Calculated properties

HSE06 on r2SCAN geometries (VASP) run on SiC (P63mc), interstitial Cu at the (5,3) triple Shockley stacking fault on the (0001) plane, 4H polytype, Zhdanov numbers counted towards the Si face, charge +1, relative to its lowest site in the bulk on the polar fault's lower-energy side (remark: not checked against measurements; uncertain by about 0.01 eV from the potential step across the fault) finished: site energy E_site for a position adjacent to 4 C and offset 2.2 Å from the middle of the fault toward the anion-polar face = 0.116 eV, site energy E_site for a position adjacent to 4 C and offset 4.7 Å from the middle of the fault toward the anion-polar face = 0.049 eV